Calculated properties

| crystal | symmetry | system | theory | remark | γ_surf [J/m2] |
|---|---|---|---|---|---|
| Hf₃SnO₈(111) surface | P2, No. 3 | - | r2SCAN | - | 1.46 |
| Cu₂₃Ag₁₇(001) surface | P1, No. 1 | - | r2SCAN | - | 1.10 |
| Mn₄FeCo₃(015) surface | Immm, No. 71 | - | r2SCAN | - | 2.27 |
| YTaN2 | Pnma | (014) surface | r2SCAN | - | 2.01 |
| Ti₆Ge₂C(011̄2) surface | P3̄m1, No. 164 | - | r2SCAN | - | 1.78 |
| ZrSi2O6 | C2/c | (11-1) surface | r2SCAN | - | 1.00 |
| LuFe₄Ge₂(010) surface | Pnnm, No. 58 | - | r2SCAN | - | 1.90 |
| Ga₄SiO₈(711̄) surface | C2/m, No. 12 | - | r2SCAN | - | 1.22 |
| Y₂Ga₇(221) surface | C2/m, No. 12 | - | r2SCAN | - | 0.89 |
| Mg₃ZnTe₄(100) surface | P4̄3m, No. 215 | - | r2SCAN | - | 0.53 |
| B₂AsP(211) surface | I4̄2d, No. 122 | - | r2SCAN+rVV10 | may be polar | 2.08 |
| Ti₄GeN₃(101̄1) surface | P6₃/mmc, No. 194 | - | r2SCAN | - | 1.84 |
| La₂MgNi₁₆(123̄2) surface | R3m, No. 160 | - | r2SCAN | - | 1.88 |
| NiGeTeO6 | P42nm | (100) surface | r2SCAN+U | - | 1.30 |
| Ba₃Ga₄O₉(001) surface | P1̄, No. 2 | - | r2SCAN | - | 0.81 |
| Y₂Zn₅Si(130) surface | Cmcm, No. 63 | - | r2SCAN | - | 1.43 |
| BaPdO₃(111) surface | Pm3̄m, No. 221 | - | r2SCAN | perhaps lowered by a distortion | 0.93 |
| BeGeAs2 | I-42d | (100) surface | r2SCAN+rVV10 | - | 1.13 |
| Sr₂Nb₂O₇(111) surface | Fd3̄m, No. 227 | - | r2SCAN | - | 1.20 |
| TiNb₂C₂(111̄) surface | C2/c, No. 15 | - | r2SCAN | - | 2.32 |
| Fe₈Co₂Ga(111) surface | C2/m, No. 12 | - | r2SCAN | - | 2.47 |
| BaPbF4 | P4/mmm | (101) surface | r2SCAN | - | 0.30 |
| Sc₂Fe₃Si(101̄0) surface | P6₃/mmc, No. 194 | - | r2SCAN | - | 2.04 |
| tetragonal SiS₂(101) surface | - | - | r2SCAN | - | 0.76 |
| FeCoB₂(112) surface | Pmc2₁, No. 26 | - | r2SCAN | - | 2.42 |
| Y₅Ge₃(101̄2) surface | P6₃/mcm, No. 193 | - | r2SCAN | - | 1.16 |
| Hf2ZnN | Cmcm | (001) surface | r2SCAN | - | 1.79 |
| Ni₂GaO₂(BO₃) | Pbam, No. 55 | (101) slab | r2SCAN+U | - | 1.38 |
| SrGa₂Si₂O₈(010) surface | Pnma, No. 62 | - | r2SCAN | - | 0.96 |
| Ta₃Al₂C(211) surface | P4₁32, No. 213 | - | r2SCAN | - | 2.69 |
| LaPtGe₂(001) surface | Cmcm, No. 63 | - | r2SCAN | - | 0.99 |
| MnNi₇As₂(101) surface | I4/mmm, No. 139 | - | r2SCAN | - | 1.63 |